Computed values

Compound; Symmetry; Method; Density of states at the Fermi level [per eV per atom]
C₃V₄Zn₃Zr₂; C2/c; r²SCAN; 0.45
Co₂Hf₂Ni; Immm; r²SCAN; 0.75
Ga₆Mn₆Zr; Imm2; r²SCAN; 0.40
AuHfPtRh; I4̄m2; r²SCAN; 0.38
As₂PdTi₂; P6₃/mmc; r²SCAN; 0.32
Pt₂SnTl; Pmmn; r²SCAN; 0.36
Fe3O2(O2)3; R-3m; r2SCAN+U; 0.058
BCuPt₆Y₂; R3̄m; r²SCAN; 0.39
AgGa₂SnSr; Imm2; r²SCAN; 0.23
Ag₂Cl₇Re; C2/c; r2SCAN+rVV10; 0.30
Ba₃In₂Si₂; Immm; r²SCAN; 0.38
O₁₈Pa₅Sr₅; P1̄; r²SCAN; 0.30